According to HSE06 hybrid DFT, strontium triarsenide (SrAs3) (C2/m) (remark: doubtful: it includes the strain energy of another functional's geometry) has a formation energy of -0.7 eV/atom.
According to DFT (PBEsol), Au3Al2RhS6 (C2/m) has a formation energy of -0.7 eV/atom.
At the HSE06 hybrid DFT level, ordered MoS0.5Te1.5 (P-3m1) (remark: doubtful: it includes the strain energy of another functional's geometry) shows a formation energy of -0.4 eV/atom.
At the r2SCAN meta-GGA level, AuZr (P4/nmm) shows a formation energy of -0.6 eV/atom.
At the r2SCAN meta-GGA level, Bi2Ca (Cmcm) shows a formation energy of -0.6 eV/atom.
According to PET-OMat-S (machine-learned potential), AlAs5N3P3 (P3m1) has a formation energy of 0.3 eV/atom.
According to vdW-DF-cx, Rb2RuO2Cl4 (I4/mmm) has a formation energy of -1.4 eV/atom.
At the TM level, AlTa5 (Cmmm) shows a formation energy of -0.1 eV/atom.
According to optPBE-vdW, yttrium niobate (YNbO4) (I41/amd) has a formation energy of -3.4 eV/atom.
According to AM05, Al3CoNiPt (P4mm) has a formation energy of -0.7 eV/atom.
According to SevenNet-l3i5 (machine-learned potential), AlIr3V2 (P4/mmm) has a formation energy of -0.6 eV/atom.
At the r2SCAN+D3(BJ)-ATM level, Na3InI2Cl4 (P-1) shows a formation energy of -1.7 eV/atom.
According to OFR2, Al2CS (I-42d) has a formation energy of -0.7 eV/atom.
At the HSE06 hybrid DFT level, NbRu3Si2 (P4/mmm) (remark: doubtful: it includes the strain energy of another functional's geometry) shows a formation energy of -0.7 eV/atom.
According to TPSS, stannite-type CCdTS (remark: doubtful: it includes the strain energy of another functional's geometry) has a formation energy of -0.4 eV/atom.
At the RPA@r2SCAN level, Li2O (P42/mnm) (started as P42/mnm) (remark: doubtful: it includes the strain energy of another functional's geometry) shows a formation energy of -2.0 eV/atom. Experimentally, Li2O (Fm-3m) has a formation enthalpy of -599 kJ/mol (298 K).